TiC in #225, S interstitial, ground-state site, S displaces host C from its site, 6-fold Ti coordination, ejected C off the lattice by r²SCAN → ħω_min of the three S normal modes (frozen host) 51 meV, ħω_2 of S in the frozen host (ω_1 ≤ ω_2 ≤ ω_3) 54 meV, highest S vibrational frequency ħω in the rigid-lattice approximation 54 meV